DFT results

At the PET-MAD-S 1.6 (machine-learned potential) level, PtPd [P-6m2] shows an energy relative to the CuPt-type phase of 40.58 meV atom⁻¹.